HSE06 run on C_i near the SiO2/4H-SiC(1-100) interface, 0.9 Å into the 4H-SiC from interface 1, bonded to 3 C at charge +2, bonded to 3 C + 1 Si at charge -4 (remark: one site in one model; includes a wider rearrangement of the stack; the defect moves or rebonds away from this site; this method missed its lab check) finished: vertical level above valence band of 4H-SiC (charge +1 to 0) = 2.07 eV, relaxation energy after the vertical transition (charge +1 to 0) = 0.48 eV, vertical level above valence band of 4H-SiC (charge 0 to +1) = 0.64 eV, relaxation energy after the vertical transition (charge 0 to +1) = 0.94 eV, mass-weighted displacement ΔQ between the charge states (+1/0) = 2.2 amu^½ Å